First-principles data

crystal	case	functional	remark	dopant or impurity segregation energy, bulk Cu substitutional site as zero (negative if trapped) [eV]
Ti solute at the Σ9(221)[1-10] STGB in fcc Cu	substituting on the most compressed Cu site, one solute atom per 0.77 nm²	DFT (r2SCAN)	this method missed its lab check	0.00